DFT results

r2SCAN+rVV10 gives an ordered ZnSe₀.₈S₀.₂(112̄0) slab in R3m a specific surface energy of 0.56 J/m^2.

r²SCAN gives a β-NaFeO2-type lithium thioindate(1 2 0) slab a specific surface energy of 0.55 J/m^2.

r²SCAN gives a ZrCrSi(1 0 2) slab in Pnma a specific surface energy of 2.17 J/m^2.

r²SCAN gives a Cu₆Ge(0001) slab in R3̄m a specific surface energy of 1.39 J/m^2.